Li3LuO3 in Pm-3m | r2SCAN | magnetization M 0.00 μB per atom
ordered Cs$_{0.5}$K$_{0.5}$TaSe$_3$ in Cm | r²SCAN+rVV10 | magnetization M 0.00 μB per atom